Crystal	System	Functional	Remark	Result
rearranged form of amorphous SiO2 with F	one impact of a neutral 35 eV Ar atom, incident along the normal, on a line that passes 0.56 Å from F 1.4 Å below the top and 0.92 Å from Si 2.3 Å below the top, slab at 0 K, at the moment of the greatest force on the projectile	r²SCAN molecular dynamics	the slab is thin for this impact; one trajectory, not a mean; a learned potential made the glass	depth of the projectile (below the host's highest atom, negative above it) 0.25 Å
Si(100)-(2×1) with Cl-saturated dimers (1 Cl on each dimer Si)	one impact of a neutral 50 eV Ar atom, incident at 30° from the normal, on a line that passes 1.64 Å from Cl 1.9 Å above the top and 1.67 Å from Si at the top, slab at 0 K, at the moment of the greatest force on the projectile	r²SCAN molecular dynamics	the slab is thin for this impact; one trajectory, not a mean	depth of the projectile (below the host's highest atom, negative above it) 2.70 Å
a-Si3N4 with F and NH after structural rearrangement	one impact of a neutral 35 eV Ar atom, incident along the normal, on a line that passes 1.77 Å from H 0.7 Å above the top and 1.30 Å from N at the top, slab at 0 K, depths below the host's highest atom, negative above it	r²SCAN molecular dynamics	one trajectory, not a mean; a learned potential made the glass	depth of the projectile (at 30.6 fs) 0.11 Å; depth of the projectile (at 45 fs) 0.41 Å; depth of the projectile (at 78.8 fs) 0.20 Å; depth of the projectile (at 118.1 fs) -0.64 Å; depth of the projectile (at 170.9 fs) -2.21 Å; depth of the projectile (at 205.9 fs) -3.30 Å
substrate-free single-layer h-BN	one impact of a neutral 25 eV Cl atom, incident along the normal, on a line that passes 0.71 Å from B at the top and 0.73 Å from N at the top, slab at 0 K, depths below the host's highest atom, negative above it	r²SCAN molecular dynamics	one trajectory, not a mean	depth of the projectile (at 52.8 fs) -0.46 Å; depth of the projectile (at 93.8 fs) -0.18 Å; depth of the projectile (at 129.8 fs) -0.72 Å; depth of the projectile (at 161 fs) -1.31 Å; depth of the projectile (at 241.3 fs) -2.23 Å; depth of the projectile (at 283.2 fs) -2.61 Å
Cl-covered Si0.5Ge0.5(100)(2×1) (two Cl per dimer, one on each atom)	one impact of a neutral 15 eV Ar atom, incident along the normal, aimed at a point 0.1 Å from the middle of the widest gap between the top atoms, on a line that passes 1.85 Å from Ge 1.2 Å below the top and 0.23 Å from Ge 2.5 Å below the top, slab at 0 K, depths below the host's highest atom, negative above it	r²SCAN molecular dynamics	one trajectory, not a mean	depth of the projectile (at 245.1 fs) -4.93 Å
bare Mo(110)	one impact of a neutral 25 eV Xe atom, incident along the normal, on a line that passes 0.87 Å from Mo at the top and 0.84 Å from Mo 2.1 Å below the top, slab at 0 K, depths below the host's highest atom, negative above it	r²SCAN molecular dynamics	one trajectory, not a mean	depth of the projectile (at 1.3 fs) -4.52 Å; depth of the projectile (at 11.6 fs) -3.90 Å; depth of the projectile (at 22.3 fs) -3.25 Å; depth of the projectile (at 33 fs) -2.60 Å; depth of the projectile (at 44 fs) -1.95 Å; depth of the projectile (at 54.6 fs) -1.46 Å
bare MgO(100)	one impact of a neutral 50 eV Ar atom, incident along the normal, aimed at a point 0.1 Å from the middle of the widest gap between the top atoms, on a line that passes 1.40 Å from O at the top and 1.45 Å from Mg at the top, slab at 0 K, depths below the host's highest atom, negative above it	r²SCAN molecular dynamics	one trajectory, not a mean	depth of the projectile (at 22.9 fs) -0.54 Å; depth of the projectile (at 30 fs) 0.08 Å; depth of the projectile (at 109.2 fs) 1.80 Å; depth of the projectile (at 213.6 fs) 1.12 Å; depth of the projectile (at 360.5 fs) -0.27 Å; depth of the projectile (at 486.5 fs) -0.14 Å
fluorinated monoclinic HfO2(-111), with 18.3 F per nm²	one impact of a neutral 50 eV Ne atom, incident along the normal, on a line that passes 1.14 Å from F 1.0 Å above the top and 1.30 Å from Hf 0.5 Å below the top, slab at 0 K, depths below the host's highest atom, negative above it	r²SCAN molecular dynamics	one trajectory, not a mean	depth of the projectile (at 435 fs) 1.06 Å